First-principles data

## GaN, lithium–phosphorus complex (Li_{Ga}–P_{N}), charge +1, spin 1/2, about C1 symmetry, nucleus: Ga with 3 N at 1.92 to 1.95 Å and 1 P at 2.33 Å, 2.33 Å from the atom with the most spin, mean of 2 alike
DD-PBE0 on HSE06 geometries results
remark: this charge is never the stable one; the isotropic part lacks core polarization
isotropic ⁶⁹Ga hyperfine coupling a: 9.13 MHz
axial ⁶⁹Ga hyperfine coupling b (A∥ = a + 2b): 11.5 MHz

## beta-Ga2O3 (space group C2/m), Li on Ga's site next to a vacancy of O, charge +2, spin 1, on the Ga site with 4 O at a mean 1.84 Å and the O site with 3 Ga at a mean 1.91 Å, about Cs symmetry, nucleus: Ga with 6 O at 1.92 to 2.06 Å, 2.02 Å from the atom with the most spin, mean of 2 alike
PBEsol on HSE06 geometries results
remark: the isotropic part lacks core polarization
isotropic ⁶⁹Ga hyperfine coupling a: -27.3 MHz
axial ⁶⁹Ga hyperfine coupling b (A∥ = a + 2b): -0.25 MHz

## GaAs, zinc–vacancy complex (Zn_{Ga}–V_{As}), charge -1, spin 1/2, about Cs symmetry, nucleus: Ga with 3 As at 2.49 Å, with the most spin
HSE06 hybrid DFT results
remark: this charge is never the stable one; the isotropic part lacks core polarization
isotropic ⁶⁹Ga hyperfine coupling a: 2205 MHz
axial ⁶⁹Ga hyperfine coupling b (A∥ = a + 2b): 68.3 MHz

## GaP, tin-for-phosphorus substitution, charge +1, spin 1, about C3v symmetry, nucleus: Ga with 3 P at 2.32 to 2.34 Å and 1 Sn at 2.64 Å, 2.64 Å from the atom with the most spin, mean of 3 alike
HSE06 hybrid DFT results
remark: the ground state is unsure; the isotropic part lacks core polarization
isotropic ⁶⁹Ga hyperfine coupling a: -1.63 MHz
axial ⁶⁹Ga hyperfine coupling b (A∥ = a + 2b): 23.6 MHz